DFT results

Ca2MgTe3 (space group Cc); HSEsol; theoretical Eg: 3.48 eV
CN₄Si₂ (space group Aea2), uniaxial [100] strain of -2.4%; hybrid DFT (HSE06); theoretical Eg: 5.80 eV
CdCu₂S₂Se₂Sn (space group Fmm2); DFT (r2SCAN); theoretical Eg: 0.19 eV
InAlMo2O8 (space group P-3m1); DSH; theoretical Eg: 5.18 eV
L12 Rh₃Ta, +6.75% shear, axes [110] and [001]; DFT-PBEsol; theoretical Eg: 0.00 eV
Ga2BN2P (space group Imm2), +2% uniaxial strain along [001]; hybrid DFT (HSE06); theoretical Eg: 2.05 eV
AlB2-type yttrium diboride; PBEsol+SOC; theoretical Eg: 0.00 eV; vs experimental value: band gap 0 eV (metallic, no gap)
CuNi₂Sn (space group I4/mmm), +2% (001) biaxial strain; DFT (r2SCAN); theoretical Eg: 0.00 eV